An O atom (bonded to 2 Ga and 1 Zn; to 1 In, 2 Ga and 1 Zn without the defect; 1.61 Å from the defect) at interstitial H (charge +1; as a hydroxyl; nearest metals Zn at 2.4 Å, Zn at 2.4 Å, Zn at 2.5 Å, Ga at 2.6 Å and Zn at 2.6 Å) in a-InGaZnO (In:Ga:Zn = 1:3:6) was studied in HSE06 on r2SCAN geometries (remark: such values missed their lab check; a learned potential made the glass), where its quadrupole coupling C_Q of ¹⁷O equals 4.69 MHz.
Within DFT (r2SCAN), an O atom (bonded to 3 In and 1 Zn; 2.84 Å from the defect) at an O vacancy (charge 0; the missing O was bonded to 2 In and 2 Zn; nearest metals Zn at 1.6 Å, Zn at 1.8 Å, In at 1.8 Å, In at 2.5 Å and Zn at 3.7 Å) in a-InGaZnO (In:Ga:Zn = 3:1:1) (remark: such values missed their lab check; a learned potential made the glass) is found to have a quadrupole coupling C_Q of ¹⁷O of 2.79 MHz and a field-gradient asymmetry η of 0.17.
Within HSE06 on r2SCAN geometries, an O atom (bonded to 2 In and 2 Zn; 3.02 Å from the defect) at an O vacancy with one H 2.6 Å away (charge -1; as H on metal; the missing O was bonded to 2 In and 2 Zn; the metals nearest to the vacant site are In at 1.6 Å, In at 1.9 Å, Zn at 2.6 Å, Zn at 2.7 Å and Zn at 2.9 Å) in a-InGaZnO (In:Ga:Zn = 5:1:6) (remark: such values missed their lab check; a learned potential made the glass; it may ionize in a larger cell; metals trap two of the electrons, and in HSE06 such forms are almost never as stable as charge +1) is found to have a quadrupole coupling C_Q of ¹⁷O of -2.21 MHz.
An O atom (bonded to 3 In at 2.03 to 2.13 Å) (the higher in coupling of 2 such) in a-InGaZnO (In:Ga:Zn = 4:1:1) (quenched structure 7, no defects) was studied in HSE06 on r2SCAN geometries (remark: such values missed their lab check; a learned potential made the glass), where its quadrupole coupling C_Q of ¹⁷O equals 6.17 MHz.
An O atom (bonded to 3 Ga; 3.18 Å from the defect) at interstitial H (charge -1; as a hydroxyl; nearest metals Ga at 2.3 Å, Ga at 2.4 Å, Ga at 2.6 Å, Zn at 2.7 Å and Ga at 3.1 Å) in amorphous Ga-Zn-O with Ga:Zn = 5:1 was studied in HSE06 on r2SCAN geometries (remark: such values missed their lab check; a learned potential made the glass; metals trap two of the electrons), where its quadrupole coupling C_Q of ¹⁷O equals 5.89 MHz.
An O atom (bonded to 5 Zn; to 4 Zn without the defect; 3.86 Å from the defect) at an O vacancy (charge +2; the missing O was bonded to 1 In and 3 Zn; nearest metals Zn at 2.1 Å, Zn at 2.1 Å, In at 2.5 Å, Zn at 2.8 Å and In at 3.3 Å) in amorphous In-Zn oxide (In:Zn = 1:3) was studied in HSE06 on r2SCAN geometries (remark: such values missed their lab check; a learned potential made the glass), where its quadrupole coupling C_Q of ¹⁷O equals 2.60 MHz.
An O atom (bonded to 1 Ga and 2 Zn; 3.22 Å from the defect) at an O vacancy (charge +2; the missing O was bonded to 2 Ga and 1 Zn; nearest metals Zn at 1.5 Å, Ga at 2.1 Å, Ga at 2.9 Å, Zn at 3.1 Å and Ga at 3.3 Å) in amorphous Ga-Zn-O with Ga:Zn = 1:1 was studied in DFT (r2SCAN) (remark: such values missed their lab check; a learned potential made the glass; includes a lasting rearrangement of the glass), where its quadrupole coupling C_Q of ¹⁷O equals 4.87 MHz and its field-gradient asymmetry η equals 0.60.
An O atom (bonded to 3 Ga; 2.32 Å from the defect) at interstitial H (charge -1; as H on metal; nearest metals Ga at 1.5 Å, Ga at 2.6 Å, Ga at 3.4 Å, Ga at 3.4 Å and Ga at 3.5 Å) in amorphous Ga2O3 was studied in HSE06 on r2SCAN geometries (remark: such values missed their lab check; a learned potential made the glass; usually not the lowest form at this charge), where its quadrupole coupling C_Q of ¹⁷O equals 6.80 MHz.
Within DFT (r2SCAN), an O atom (bonded to 1 In and 2 Ga; 3.41 Å from the defect) at an O vacancy holding one H (charge -1; as H on metal; the missing O was bonded to 2 In and 1 Ga; nearest metals In at 1.9 Å, Ga at 1.9 Å, In at 2.4 Å, Zn at 2.6 Å and Zn at 3.3 Å) in a-InGaZnO (In:Ga:Zn = 2:1:3) (remark: such values missed their lab check; a learned potential made the glass; it may ionize in a larger cell; metals trap two of the electrons, and in HSE06 such forms are almost never as stable as charge +1) is found to have a quadrupole coupling C_Q of ¹⁷O of 3.62 MHz and a field-gradient asymmetry η of 0.53.
Within DFT (r2SCAN), an O atom (bonded to 4 In at 2.13 to 2.37 Å) in amorphous In-Zn-O with In:Zn = 5:1 (quenched structure 7, no defects) (remark: such values missed their lab check; a learned potential made the glass) is found to have a quadrupole coupling C_Q of ¹⁷O of 1.96 MHz and a field-gradient asymmetry η of 0.14.
Within DFT (r2SCAN), an O atom (bonded to 3 In at 2.08 to 2.14 Å) in amorphous In-Zn-O with In:Zn = 2:1 (quenched structure 4, no defects) (remark: such values missed their lab check; a learned potential made the glass) is found to have a quadrupole coupling C_Q of ¹⁷O of 5.46 MHz and a field-gradient asymmetry η of 0.70.
An O atom (bonded to 4 In; 3.31 Å from the defect) at an O vacancy with one H 2.1 Å away (charge -1; as H on metal; the missing O was bonded to 3 In; the metals nearest to the vacant site are In at 1.6 Å, In at 1.8 Å, In at 2.1 Å, In at 3.6 Å and In at 3.8 Å) in amorphous In2O3 was studied in LAK on r2SCAN geometries (remark: such values missed their lab check; a learned potential made the glass; it may ionize in a larger cell; metals trap two of the electrons, and in HSE06 such forms are almost never as stable as charge +1), where its quadrupole coupling C_Q of ¹⁷O equals 1.60 MHz.
An O atom (bonded to 1 Ga and 2 Zn; 3.56 Å from the defect) at interstitial H (charge +1; as a hydroxyl; nearest metals Zn at 2.3 Å, Zn at 2.5 Å, Ga at 2.6 Å, Zn at 2.8 Å and Zn at 2.9 Å) in amorphous Ga-Zn-O with Ga:Zn = 1:2 was studied in LAK on r2SCAN geometries (remark: such values missed their lab check; a learned potential made the glass), where its quadrupole coupling C_Q of ¹⁷O equals 4.36 MHz.
An O atom (bonded to 2 Ga and 1 Zn; 3.16 Å from the defect) at an O vacancy holding one H (charge +1; as H on metal; the missing O was bonded to 3 Ga; nearest metals Ga at 1.7 Å, Ga at 2.1 Å, Ga at 3.0 Å, Ga at 3.0 Å and Zn at 3.1 Å) in amorphous Ga-Zn oxide (Ga:Zn = 2:1) was studied in HSE06 on r2SCAN geometries (remark: such values missed their lab check; a learned potential made the glass), where its quadrupole coupling C_Q of ¹⁷O equals -4.72 MHz.
Within DFT (r2SCAN), an O atom (bonded to 4 Zn; 3.90 Å from the defect) at interstitial H (charge +1; as a hydroxyl; nearest metals Zn at 2.4 Å, Zn at 2.4 Å, Zn at 2.6 Å, Zn at 2.6 Å and In at 2.7 Å) in amorphous In-Zn-O with In:Zn = 1:5 (remark: such values missed their lab check; a learned potential made the glass) is found to have a quadrupole coupling C_Q of ¹⁷O of -1.08 MHz and a field-gradient asymmetry η of 0.69.
An O atom (bonded to 2 In and 2 Ga; 3.07 Å from the defect) at interstitial H (charge +1; as a hydroxyl; nearest metals Ga at 2.5 Å, Ga at 2.5 Å, In at 2.8 Å, In at 2.8 Å and Ga at 3.2 Å) in amorphous InGaZnO4 was studied in DFT (r2SCAN) (remark: such values missed their lab check; a learned potential made the glass; includes a lasting rearrangement of the glass), where its quadrupole coupling C_Q of ¹⁷O equals -1.47 MHz and its field-gradient asymmetry η equals 0.82.
An O atom (bonded to 4 In; 3.31 Å from the defect) at an O vacancy holding two H (charge 0; as two H on metals; the missing O was bonded to 3 In and 1 Ga; nearest metals Ga at 2.1 Å, In at 2.2 Å, In at 2.2 Å, In at 2.3 Å and In at 3.6 Å) in amorphous In-Ga-O with In:Ga = 3:1 was studied in DFT (r2SCAN) (remark: such values missed their lab check; a learned potential made the glass), where its quadrupole coupling C_Q of ¹⁷O equals 2.60 MHz and its field-gradient asymmetry η equals 0.69.
An O atom (bonded to 4 Zn; 3.23 Å from the defect) at an O vacancy (charge +2; the missing O was bonded to 4 Zn; nearest metals Zn at 2.1 Å, Zn at 2.6 Å, Zn at 2.7 Å, Zn at 2.8 Å and Zn at 3.4 Å) in amorphous Ga-Zn oxide (Ga:Zn = 1:5) was studied in DFT (r2SCAN) (remark: such values missed their lab check; a learned potential made the glass), where its quadrupole coupling C_Q of ¹⁷O equals 1.71 MHz and its field-gradient asymmetry η equals 0.30.
Within DFT (r2SCAN), an O atom (bonded to 2 In and 2 Ga; 2.72 Å from the defect) at an O vacancy holding one H (charge -1; as H on metal; the missing O was bonded to 2 In and 2 Ga; nearest metals Ga at 1.6 Å, Ga at 1.7 Å, In at 2.5 Å, In at 2.9 Å and In at 3.5 Å) in a-InGaZnO (In:Ga:Zn = 3:2:1) (remark: such values missed their lab check; a learned potential made the glass; metals trap two of the electrons, and in HSE06 such forms are almost never as stable as charge +1; includes a lasting rearrangement of the glass; the sign means little, as η is near 1) is found to have a quadrupole coupling C_Q of ¹⁷O of 2.21 MHz and a field-gradient asymmetry η of 0.96.
Within DFT (r2SCAN), an O atom (bonded to 3 In; 3.14 Å from the defect) at an O vacancy (charge 0; the missing O was bonded to 2 In and 1 Ga; nearest metals In at 1.9 Å, In at 2.1 Å, Ga at 2.2 Å, In at 3.6 Å and In at 3.6 Å) in amorphous In-Ga-O with In:Ga = 2:1 (remark: such values missed their lab check; a learned potential made the glass; it may ionize in a larger cell) is found to have a quadrupole coupling C_Q of ¹⁷O of 6.00 MHz and a field-gradient asymmetry η of 0.52.
Within HSE06 on r2SCAN geometries, an O atom (bonded to 2 In and 1 Ga at 1.82 to 2.13 Å) in a-InGaZnO (In:Ga:Zn = 2:3:1) (quenched structure 6, no defects) (remark: such values missed their lab check; a learned potential made the glass) is found to have a quadrupole coupling C_Q of ¹⁷O of 4.50 MHz.
An O atom (bonded to 1 In, 2 Ga and 1 Zn; 3.70 Å from the defect) at interstitial H (charge -1; as a hydroxyl; nearest metals Ga at 2.4 Å, Ga at 2.5 Å, In at 2.6 Å, In at 2.7 Å and Zn at 3.2 Å) in amorphous In-Ga-Zn oxide (In:Ga:Zn = 3:1:2) was studied in HSE06 on r2SCAN geometries (remark: such values missed their lab check; a learned potential made the glass; it may ionize in a larger cell; metals trap two of the electrons, and in HSE06 such forms are almost never as stable as charge +1), where its quadrupole coupling C_Q of ¹⁷O equals -2.97 MHz.
Within HSE06 on r2SCAN geometries, an O atom (bonded to 1 In and 2 Ga; 2.72 Å from the defect) at an O vacancy (charge 0; the missing O was bonded to 1 In and 2 Ga; nearest metals Ga at 1.6 Å, Ga at 2.1 Å, In at 2.2 Å, Ga at 3.0 Å and Ga at 3.3 Å) in amorphous In-Ga-O with In:Ga = 1:5 (remark: such values missed their lab check; a learned potential made the glass) is found to have a quadrupole coupling C_Q of ¹⁷O of -4.64 MHz.
Within HSE06 on r2SCAN geometries, an O atom (bonded to 4 Zn; 2.92 Å from the defect) at interstitial H (charge -1; as H on metal; nearest metals Zn at 1.6 Å, In at 2.2 Å, Zn at 2.4 Å, In at 3.1 Å and Zn at 3.1 Å) in amorphous In-Zn-O with In:Zn = 1:2 (remark: such values missed their lab check; a learned potential made the glass; usually not the lowest form at this charge) is found to have a quadrupole coupling C_Q of ¹⁷O of -1.59 MHz.
An O atom (bonded to 1 In and 3 Ga; 2.92 Å from the defect) at an O vacancy holding two H (charge +2; as one H on metal and a hydroxyl; the missing O was bonded to 1 In, 1 Ga and 1 Zn; nearest metals Ga at 2.0 Å, In at 2.2 Å, Zn at 2.2 Å, Ga at 3.2 Å and Ga at 3.8 Å) in amorphous In-Ga-Zn oxide (In:Ga:Zn = 1:4:1) was studied in LAK on r2SCAN geometries (remark: such values missed their lab check; a learned potential made the glass), where its quadrupole coupling C_Q of ¹⁷O equals 2.17 MHz.
An O atom (bonded to 2 In and 2 Zn; 2.64 Å from the defect) at an O vacancy (charge +2; the missing O was bonded to 2 In and 1 Zn; nearest metals Zn at 1.9 Å, In at 2.2 Å, In at 2.3 Å, In at 3.2 Å and In at 3.5 Å) in amorphous In-Ga-Zn oxide (In:Ga:Zn = 10:1:1) was studied in HSE06 on r2SCAN geometries (remark: such values missed their lab check; a learned potential made the glass), where its quadrupole coupling C_Q of ¹⁷O equals 3.17 MHz.
An O atom (bonded to 1 In, 1 Ga and 1 Zn at 1.80 to 2.05 Å) in a-InGaZnO (In:Ga:Zn = 2:1:2) (quenched structure 7, no defects) was studied in DFT (r2SCAN) (remark: such values missed their lab check; a learned potential made the glass), where its quadrupole coupling C_Q of ¹⁷O equals 4.88 MHz and its field-gradient asymmetry η equals 0.85.
Within DFT (r2SCAN), an O atom (bonded to 2 In and 1 Ga; 3.66 Å from the defect) at interstitial H (charge +1; as a hydroxyl; nearest metals Ga at 2.4 Å, Ga at 2.4 Å, Ga at 3.0 Å, Ga at 3.1 Å and In at 3.4 Å) in amorphous In-Ga oxide (In:Ga = 1:2) (remark: such values missed their lab check; a learned potential made the glass) is found to have a quadrupole coupling C_Q of ¹⁷O of 4.15 MHz and a field-gradient asymmetry η of 0.60.
An O atom (bonded to 2 Ga and 1 Zn; 2.91 Å from the defect) at an O vacancy holding one H (charge +1; as H on metal; the missing O was bonded to 1 Ga and 2 Zn; nearest metals Ga at 1.8 Å, Zn at 2.1 Å, Zn at 2.8 Å, Zn at 3.2 Å and Zn at 3.3 Å) in a-InGaZnO (In:Ga:Zn = 1:1:4) was studied in LAK on r2SCAN geometries (remark: such values missed their lab check; a learned potential made the glass), where its quadrupole coupling C_Q of ¹⁷O equals 4.52 MHz.
An O atom (bonded to 3 In and 1 Zn at 2.04 to 2.22 Å) in a-InGaZnO (In:Ga:Zn = 2:1:1) (quenched structure 8, no defects) was studied in HSE06 on r2SCAN geometries (remark: such values missed their lab check; a learned potential made the glass), where its quadrupole coupling C_Q of ¹⁷O equals 2.00 MHz.
Within DFT (r2SCAN), an O atom (bonded to 1 In, 2 Ga and 1 Zn; 3.22 Å from the defect) at an O vacancy holding one H (charge +1; as H on metal; the missing O was bonded to 1 In and 2 Ga; nearest metals Ga at 1.7 Å, In at 2.7 Å, Ga at 2.9 Å, Ga at 3.0 Å and Zn at 3.1 Å) in a-InGaZnO (In:Ga:Zn = 1:2:1) (remark: such values missed their lab check; a learned potential made the glass) is found to have a quadrupole coupling C_Q of ¹⁷O of 1.72 MHz and a field-gradient asymmetry η of 0.87.